Calculated properties

r²SCAN gives NiAl$_{7}$ (space group Fm$\bar{3}$m, cubic) a volume of 14.8 Å³/atom.
PET-OMat-S (machine-learned potential) gives V$_{3}$Ag$_{2}$ (space group I4/mmm, tetragonal) a K$_{0}$ of 121 GPa.